r²SCAN+rVV10 gives the (1 1 0) surface of Y2SbTe (P4/mmm, #123) a work function of 3.2 eV.
DFT-r2SCAN gives the (001) surface of Sc2Au3 (I4/mmm) a work function of 4.7 eV.